Computed values

orthorhombic intermetallic Sr3Mg2Sn9 [Immm] by DFT (r2SCAN) -> N(E_F) 0.41 per eV per atom
La2Ni3PtAs4 [P-4m2] by DFT (r2SCAN) -> maximum ρλ over the transport axes 35.2 ×10⁻¹⁶ Ω m²
tetragonal intermetallic Au3Ga [I4/mcm] by DFT (r2SCAN) -> DOS at the Fermi level (SOC included) 0.30 per eV per atom
tetragonal intermetallic MgNi3Al2 [P4/mmm] by DFT (r2SCAN) -> Ni 3d PDOS per atom integrated over occupied states 9.0, Ni 3d-band center vs. E_F (occupied states) -2.15 eV, Al 3p PDOS per atom integrated over occupied states 2.5, Al 3p-band center vs. E_F (occupied states) -4.35 eV
monoclinic rubidium strontium chloride Rb2SrCl6 [C2/m] by r2SCAN+rVV10 -> density of states effective mass for electrons 23 mₑ, effective density of states for electrons at room temperature 2.8e+21 cm⁻³, splitting between the lowest and second-lowest conduction bands 2.35 eV, hole eff. mass 8.6 mₑ, hole DOS mass m_dh 11 mₑ, effective valence band density of states (300 K) 8.7e+20 cm⁻³
triclinic NaSc3(H2PO3)6(HPO3)2 [P-1] by hybrid DFT (HSE06) -> computed bandgap energy 7.2 eV
TiPd3Zn2 [P4/mmm] by DFT (r2SCAN) -> ε_2^inter(0.5 eV) 48, ε_2^inter(0.75 eV) 46, ε_2^inter(1 eV) 44, ε_2^inter(1.25 eV) 32, ε_2^inter(1.5 eV) 26, ε_2^inter(2 eV) 16
monoclinic intermetallic In5Ga2Bi5 [C2/m] by r2SCAN+rVV10 -> enthalpy of formation 0.1 eV per atom
triclinic barium tantalum vanadium oxide BaTaV2O8 [P1] by r2SCAN+U -> enthalpy of formation -2.9 eV per atom
trigonal silver uranium bromide AgUBr6 [P-31m] by r2SCAN+rVV10 -> magnitude of the U spin magnetic moment with spin-orbit coupling 1.10 μ_B, total spin magnetic moment with spin-orbit coupling 0.94 μB per formula unit
tetragonal intermetallic Co5RhPt2 [I4mm] by DFT (r2SCAN) -> DOS at the Fermi level (SOC included) 0.59 per eV per atom, cohesive energy E_c including the spin-orbit interaction 4.90 eV per atom
hexagonal Rb2PbSi3O9 [P6_3/m] by DFT (r2SCAN) -> Rb 4p PDOS per atom integrated over occupied states 6.0, barycentre of the filled part of the Rb 4p band referenced to the valence band edge E_v -8.54 eV, Pb 6s PDOS per atom integrated over occupied states 0.8, barycentre of the filled part of the Pb 6s band referenced to the valence band edge E_v -7.47 eV, Pb 6p PDOS per atom integrated over occupied states 0.9, barycentre of the filled part of the Pb 6p band referenced to the valence band edge E_v -4.02 eV
tetragonal intermetallic Ti5Mn4Al [P4/mmm] by DFT (r2SCAN) (remark: metallic, and in good metals electrons carry most of the heat) -> B/G ratio 1.71, v_l 5.71 km/s, transverse elastic wave velocity v_t 3.27 km/s, mean sound speed 3.63 km/s, θ_Debye 448 K, lower limit of lattice thermal conductivity 1.2 W m-1 K-1
BaTiV2O8 [P-3m1] by r2SCAN shifted to the HSE06 gap -> RI at 589 nm (polarization ⊥ c) 2.11, n_c(589 nm) 2.14
tetragonal tin bismuth telluride SnBi2Te [P4/nmm] by r2SCAN+rVV10 -> Sn 5s PDOS per atom integrated over occupied states 1.9, Sn 5s-band center vs. E_F (occupied states) -6.46 eV, Sn 5p PDOS per atom integrated over occupied states 2.0, Bi 6s PDOS per atom integrated over occupied states 1.9, Bi 6s-band center vs. E_F (occupied states) -10.87 eV, Bi 6p PDOS per atom integrated over occupied states 3.1
CrFe2Ni [I4/mmm] by DFT (r2SCAN) -> net magnetization 0.6 μB per atom